Simulation summary

r2SCAN meta-GGA run on CaZrSi2(010) (Amm2), film thickness 10.2 Å finished: N(EF) = 0.667 states/eV per atom
DFT (PBE) run on InGa2As3 (P3m1), neutral In-on-Ga antisite (site 2 of 2), 24-atom cell finished: average displacement of first-nearest-neighbor atoms away from the defect site = 0.110 Å, largest atomic shift in the host crystal = 0.144 Å
SCAN run on Mg2CdZnO4 (P3m1), (11-20) surface, 6.7 Å film finished: IP = 6.0 eV
DFT (PBEsol) run on AlNO4(100) (P2_1), film thickness 3.9 Å finished: theoretical Eg^dir = 5.260 eV
DFT (PBEsol) run on GdScO3 (Pnma), (001) surface, 8.2 Å film finished: average nearest-neighbor distance = 2.091 Å, extent of the slab's atomic coordinates along the surface normal = 7.095 Å, shortest interatomic contact = 2.011 Å
PBE+D3 run on ilmenite CdSnO3(0001), film thickness 20.0 Å finished: IP = 6.5 eV
r2SCAN meta-GGA run on PtPdMg2(010) (C2/m), film thickness 6.0 Å finished: theoretical bandgap = 0.0 eV
revTPSS run on WMoTe2Se2 (Pm) (remark: doubtful: it includes the strain energy of another functional's geometry) finished: formation energy per atom = -0.4 eV atom⁻¹
PET-OMAD-S (machine-learned potential) run on YScCu2 (P4/mmm) finished: cell volume per atom = 18 Å3/atom
PET-OMAD-S (machine-learned potential) run on YSc2AlN4 (Pmmm) (remark: doubtful: the cell and its end members may not have kept one structure) finished: YSc3N4–YAl3N4 mixing energy (Pmmm endmembers as reference) = 14.29 meV/atom
DFT (PBE) run on ordered InP0.5As0.5 (R3m), neutral phosphorus vacancy defect, supercell of 28 atoms (remark: doubtful) finished: cell spin magnetic moment = 0.244 μ_B, largest atomic spin magnetic moment = 0.019 μ_B
PBE+D3(BJ) run on Sn3ZnO4 (Pmm2) (remark: without LO-TO splitting) finished: highest phonon wavenumber at q = 0 (without LO–TO splitting) = 530 1/cm
GLLB-SC run on zinc-blende Si0.5Ge0.5 finished: theoretical Eg^dir = 2.313 eV
DFT (PBEsol) run on Hf2NbC3 (Immm) finished: average distance from Nb to its 6 nearest neighbors = 2.259 Å
SevenNet-0 (machine-learned potential) run on spinel MnCr2S4, neutral manganese vacancy defect, vs. pure elements, 28 atoms/cell (remark: not the ground state) finished: energy of formation = 1.2 eV
DFT (PBEsol) run on YCuAs2 (P4/nmm) finished: electronic DOS in a window of about ±0.4 eV centered on the Fermi energy = 0.243 states/eV per atom
DFT (PBE) run on Ta4NbC5 (R-3m), Hf substituting for Ta (site 2 of 2), 8.33% Hf finished: electronic DOS in a window of about ±0.4 eV centered on the Fermi energy = 0.314 states/eV per atom
HSE06@PBE run on Sb2Se3 (Pnma), two-dimensional crystal, 2-layer stack finished: theoretical bandgap = 1.2 eV [observed: bulk Sb2Se3 (Pnma): band gap 1.15 eV]
DFT-LDA run on CoFe(11-20) (P-6m2), film thickness 8.6 Å (remark: doubtful) finished: theoretical bandgap = 0.0 eV [observed: bulk CoFe (phase not stated): band gap 0 eV (metallic, no gap)]
SevenNet-l3i5 (machine-learned potential) run on xenotime YPO4 (I41/amd) finished: polycrystalline shear modulus in the Voigt-Reuss-Hill approximation = 57.31 GPa, isotropic Young's modulus in the Voigt–Reuss–Hill (VRH) scheme = 150.5 GPa, single-crystal elastic constant C11 = 238.6 GPa, single-crystal elastic constant C12 = 31.11 GPa, single-crystal elastic constant C13 = 93.08 GPa, single-crystal elastic constant C33 = 340.4 GPa
rigid-ion Morse (force field) run on ScZnAlO4 (Imma) finished: polycrystalline shear modulus in the Voigt-Reuss-Hill approximation = 82.68 GPa, isotropic Young's modulus in the Voigt–Reuss–Hill (VRH) scheme = 217.0 GPa
DFT (PBEsol) run on alpha-MoSi2 (I4/mmm) finished: electronic DOS in a window of about ±0.2 eV centered on the Fermi energy = 0.088 states/eV per atom
PBE0@PBE run on Janus SnSSe, two-dimensional crystal, 3-layer stack (remark: doubtful) finished: electron affinity (EA) = 5.3 eV
DFT (PBEsol) run on RuO2 (P4_2/mnm), gallium on the ruthenium site, substituted fraction x = 1/8 finished: substitution energy E_sub = -1.4 eV